Simulation summary

1. Mg-doped zinc-blende ZnO (50% of cations replaced), σ = 0, single SQS configuration, Zn₂₄Mg₂₄O₄₈: r2SCAN+rVV10 (remark: not checked against measurements) energy relative to the wurtzite phase 30.5 meV per formula unit
2. layered hexagonal AlN doped with 8.33 cat% Gd, held flat, σ = 0, single SQS configuration, Al₄₄Gd₄N₄₈: r2SCAN+rVV10 (remark: not checked against measurements) energy relative to the wurtzite phase 234.5 meV per formula unit
3. layered hexagonal Al₀.₇₅Sc₀.₂₅N doped with 2.08 cat% In, held flat, σ = 0, single SQS configuration, Al₃₅Sc₁₂InN₄₈: DFT (PBEsol) (remark: not checked against measurements) energy relative to the wurtzite phase 87.6 meV per formula unit
4. zinc-blende-type GaN alloyed with Ca and Hf at cation fractions of 12.5% and 12.5%, respectively, σ = 0, single SQS configuration, Ga₃₆Ca₆Hf₆N₄₈: r2SCAN meta-GGA (remark: not checked against measurements) energy relative to the wurtzite phase 36.7 meV per formula unit
5. layered hexagonal Al₀.₈₃Sc₀.₁₇N doped with 2.08 cat% In, held flat, σ = 0, single SQS configuration, Al₃₉Sc₈InN₄₈: HSE06 on r2SCAN+rVV10 geometries (remark: not checked against measurements) energy relative to the wurtzite phase 155.8 meV per formula unit
6. planar-constrained hexagonal h-AlN with 25% of the cations replaced by Mg and 12.5% by Ta, σ = 0, single SQS configuration, Al₃₀Mg₁₂Ta₆N₄₈: DFT-LDA (remark: not checked against measurements) energy relative to the wurtzite phase 15.6 meV per formula unit
7. planar-constrained hexagonal h-AlN with 25% of the cations replaced by Zn and 25% by Zr, σ = 0, single SQS configuration, Al₂₄Zn₁₂Zr₁₂N₄₈: DFT-LDA (remark: not checked against measurements) energy relative to the wurtzite phase 94.1 meV per formula unit
8. calcium and zirconium co-doped AlN, rocksalt phase, at 12.5% and 12.5% of the cation sites, respectively, σ = 0, single SQS configuration, Al₃₆Ca₆Zr₆N₄₈: DFT-LDA (remark: the same calculation in r2SCAN+rVV10 missed its lab check) energy relative to the wurtzite phase 147.3 meV per formula unit
9. vacancy-compensated Zr-doped rocksalt Al₀.₇₅Sc₀.₂₅N (Zr on 12.5% and vacancies on 4.17% of all cation sites), σ = 0, single SQS configuration, Al₂₈Sc₁₂Zr₆N₄₈: r2SCAN+rVV10 (remark: this method missed its lab check) energy relative to the wurtzite phase 69.3 meV per formula unit
10. B1-phase ZnO with Cd occupying 8.33% of cation sites, σ = 0, single SQS configuration, Zn₄₄Cd₄O₄₈: HSE06 on r2SCAN+rVV10 geometries (remark: the same calculation in r2SCAN+rVV10 missed its lab check) energy relative to the wurtzite phase 256.6 meV per formula unit
11. vacancy-compensated Sc-doped zinc-blende ZnO (Sc on 4.17% and vacancies on 2.08% of cation sites), σ = 0, single SQS configuration, Zn₄₅Sc₂O₄₈: r2SCAN meta-GGA (remark: not checked against measurements) energy relative to the wurtzite phase 20.7 meV per formula unit
12. lithium and niobium co-doped GaN, rocksalt phase, at 8.33% and 8.33% of the cation sites, respectively, σ = 0, single SQS configuration, Ga₄₀Li₄Nb₄N₄₈: r2SCAN meta-GGA (remark: the same calculation in r2SCAN+rVV10 missed its lab check) energy relative to the wurtzite phase 597.0 meV per formula unit
13. zinc blende AlN with Si on 6.25% of the cation sites and compensating vacancies on 2.08% of the cation sites, stress-free, one quasi-random Al44Si3N48 cell: r2SCAN meta-GGA (remark: not checked against measurements) energy relative to the wurtzite phase 51.8 meV per formula unit
14. B1-phase ZnO with Mg occupying 50% of cation sites, σ = 0, single SQS configuration, Zn₂₄Mg₂₄O₄₈: DFT (PBEsol) (remark: the same calculation in r2SCAN+rVV10 missed its lab check) energy relative to the wurtzite phase -4.0 meV per formula unit
15. rock salt Al0.67Sc0.33N with Ga on 8.33% of the cation sites, stress-free, one quasi-random Al28Sc16Ga4N48 cell: HSE06 on r2SCAN+rVV10 geometries (remark: the same calculation in r2SCAN+rVV10 missed its lab check) energy relative to the wurtzite phase 153.6 meV per formula unit
16. rock salt ZnO with Cd on 4.17% of the cation sites, stress-free, one quasi-random Zn46Cd2O48 cell: DFT (PBEsol) (remark: the same calculation in r2SCAN+rVV10 missed its lab check) energy relative to the wurtzite phase 220.8 meV per formula unit